DFT results

W2MoS3Se3 in Cm, sheet, 1 layer / rev-vdW-DF2 / cleavage energy: 0.4 J/m²
SnCuO$_{2}$ in P4mm, no. 99, two-dimensional crystal, 2-layer / PBE+D3(BJ) / cleavage energy: 0.4 J/m²
InSe (indium(II) selenide) in R3m, no. 160, two-dimensional crystal, layer count 1 / PET-MAD-S 1.6+D3(BJ) (machine-learned potential) / cleavage energy: 0.3 J/m²
β-gallium monoselenide, two-dimensional crystal, 2-layer / PET-MAD-S 1.6+D3(BJ) (machine-learned potential) / cleavage energy: 0.3 J/m²
1T-stannic selenide in P-3m1, no. 164, two-dimensional crystal, layer count 1 / PBEsol+D3 / cleavage energy: 0.4 J/m²
α-PtO2 in P-3m1, sheet, 2 layers / DFT-LDA / cleavage energy: 0.2 J/m²
beta-GaS in P63/mmc, sheet, 2 layers / vdW-DF2 / cleavage energy: 0.2 J/m²
ScSbSe2Te in R3m, sheet, 2 layers / MACE-MPA-0+D3(BJ) (machine-learned potential) / cleavage energy: 0.5 J/m²
In$_{6}$Se$_{5}$S in Cm, no. 8, two-dimensional crystal, 2-layer / PET-OMat-S+D3(BJ) (machine-learned potential) / cleavage energy: 0.3 J/m²
AgP2BiSe6 in R-3, sheet, 2 layers / PBE+D3(BJ) / cleavage energy: 0.4 J/m²
MgPbO$_{2}$ in P4mm, no. 99, two-dimensional crystal, 2-layer / rev-vdW-DF2 / cleavage energy: 0.2 J/m²
TaSnSe4 in P2/m, sheet, 3 layers / DFT-LDA / cleavage energy: 0.4 J/m²